Simulation summary

Sc<sub>2</sub>Mn<sub>3</sub>Si (space group P6<sub>3</sub>/mmc)
functional: r²SCAN
log-log slope of magnetic moment versus volume: 1.24
bulk modulus B: 77.6 GPa

CaFe4Ge6 (space group I-42m)
functional: r²SCAN
log-log slope of magnetic moment versus volume: 2.50
bulk modulus B: 99.1 GPa

Nb3V(PO4)6 (space group P1)
functional: r2SCAN+U
log-log slope of magnetic moment versus volume: -0.01
bulk modulus B: 69.1 GPa

V2MnFe (space group P4/mmm)
functional: r²SCAN
log-log slope of magnetic moment versus volume: 1.50
bulk modulus B: 111 GPa

Ba<sub>2</sub>SmReO<sub>6</sub> (space group Fm-3m)
functional: r²SCAN
remark: 4f moments left out
log-log slope of magnetic moment versus volume: 0.41
bulk modulus B: 150 GPa

Sr<sub>5</sub>Si<sub>2</sub>As (space group I4/mcm)
functional: r²SCAN
log-log slope of magnetic moment versus volume: -0.17
bulk modulus B: 35.6 GPa

LiRh (space group P-6m2)
functional: r²SCAN
log-log slope of magnetic moment versus volume: 1.68
bulk modulus B: 110 GPa

VTe<sub>4</sub> (space group P4/nbm)
functional: r2SCAN+rVV10
log-log slope of magnetic moment versus volume: 0.72
bulk modulus B: 27.3 GPa

La<sub>2</sub>Ni<sub>7</sub> (space group R-3m)
functional: r²SCAN
log-log slope of magnetic moment versus volume: 2.37
bulk modulus B: 130 GPa

Sc<sub>2</sub>Co<sub>5</sub>GaB<sub>2</sub> (space group P4/mbm)
functional: r²SCAN
log-log slope of magnetic moment versus volume: 4.55
bulk modulus B: 185 GPa

Ti6MoAl5 (space group Cmmm)
functional: r²SCAN
log-log slope of magnetic moment versus volume: 9.14
bulk modulus B: 129 GPa

Ce<sub>2</sub>Ir<sub>3</sub>Si<sub>5</sub> (space group Ibam)
functional: r²SCAN
log-log slope of magnetic moment versus volume: 3.62
bulk modulus B: 158 GPa

Ba<sub>3</sub>Sr<sub>4</sub>Mg (space group P4/mmm)
functional: r²SCAN
log-log slope of magnetic moment versus volume: -0.01
bulk modulus B: 11.2 GPa

Ti<sub>6</sub>In<sub>2</sub>Si (space group P-62m)
functional: r²SCAN
log-log slope of magnetic moment versus volume: 1.85
bulk modulus B: 104 GPa

GaTa4Te4Se4 (space group F-43m)
functional: r2SCAN+rVV10
log-log slope of magnetic moment versus volume: 2.84
bulk modulus B: 66.9 GPa

La<sub>2</sub>CoGa<sub>2</sub> (space group P-1)
functional: r²SCAN
log-log slope of magnetic moment versus volume: 5.98
bulk modulus B: 51.0 GPa

SrFe3Si2 (space group P63/mmc)
functional: r²SCAN
log-log slope of magnetic moment versus volume: 1.05
bulk modulus B: 85.0 GPa

Y<sub>2</sub>Ti<sub>2</sub>Ge<sub>2</sub>N (space group I4/mmm)
functional: r²SCAN
log-log slope of magnetic moment versus volume: 2.39
bulk modulus B: 107 GPa

LaCrAl<sub>5</sub> (space group P4/mmm)
functional: r²SCAN
log-log slope of magnetic moment versus volume: 0.85
bulk modulus B: 70.6 GPa

Sr<sub>3</sub>LaNi<sub>2</sub>O<sub>8</sub> (space group Amm2)
functional: r2SCAN+U
log-log slope of magnetic moment versus volume: 2.35
bulk modulus B: 134 GPa

Mn<sub>3</sub>FeGe<sub>2</sub> (space group Ibam)
functional: r²SCAN
log-log slope of magnetic moment versus volume: 0.77
bulk modulus B: 92.8 GPa

ZrCo2Zn (space group Fm-3m)
functional: r²SCAN
log-log slope of magnetic moment versus volume: 2.21
bulk modulus B: 128 GPa

CrZr<sub>2</sub>S<sub>4</sub> (space group C2/m)
functional: r²SCAN
log-log slope of magnetic moment versus volume: 0.73
bulk modulus B: 67.6 GPa

FePd<sub>2</sub>Pt<sub>2</sub> (space group I4/mmm)
functional: r²SCAN
log-log slope of magnetic moment versus volume: 0.40
bulk modulus B: 209 GPa

Sc<sub>4</sub>CoNi<sub>2</sub>Zn (space group R-3m)
functional: r²SCAN
log-log slope of magnetic moment versus volume: 2.18
bulk modulus B: 99.0 GPa

ErZrSb (space group I4/mmm)
functional: r²SCAN
remark: 4f moments left out
log-log slope of magnetic moment versus volume: 8.39
bulk modulus B: 83.1 GPa

Fe<sub>2</sub>Ni<sub>3</sub> (space group R-3m)
functional: r²SCAN
log-log slope of magnetic moment versus volume: 0.55
bulk modulus B: 195 GPa

A-site-ordered perovskite BiCu<sub>3</sub>Mn<sub>4</sub>O<sub>12</sub>
functional: r2SCAN+U
log-log slope of magnetic moment versus volume: 0.79
bulk modulus B: 213 GPa

CoIr<sub>3</sub> (space group Pmm2)
functional: r²SCAN
log-log slope of magnetic moment versus volume: 0.77
bulk modulus B: 325 GPa

Sc<sub>6</sub>CoZn<sub>5</sub> (space group Cmmm)
functional: r²SCAN
log-log slope of magnetic moment versus volume: 1.10
bulk modulus B: 83.5 GPa

MoCrAs<sub>4</sub> (space group Cm)
functional: r²SCAN
log-log slope of magnetic moment versus volume: 2.16
bulk modulus B: 109 GPa

Cs3KCd2F9 (space group P-3m1)
functional: r²SCAN
log-log slope of magnetic moment versus volume: 0.08
bulk modulus B: 43.7 GPa